## ScCo2Pb in Fm-3m
HSE03 results
remark: doubtful
volume per atom: 17.2 Å³/atom

## CdHg2Zn2O5 in R3m
GGA-PBEsol results
volume per atom: 14.7 Å³/atom